Simulation summary

Task: estimate the DFT-r2SCAN result for CsCl-type VFe ((001) in-plane biaxial strain of -3%, no out-of-plane cell relaxation) (remark: doubtful).
Answer: D(E) averaged from about 0.2 eV below to about 0.2 eV above E_F 0.895 states/eV per atom, mean carrier speed at the Fermi energy 3.636 10⁵ m/s, spin polarization near E_F 39.66 %, max. atomic spin moment m_s 2.131 μ_B, strain energy E_s 18.50 meV per atom and average of the two in-plane principal stresses (tension taken as positive) -8.660 GPa
In experiments on unstrained VFe (Pm-3m), the ordered moment is 0.91 μB (for Fe, ordered alloy, average Fe moment).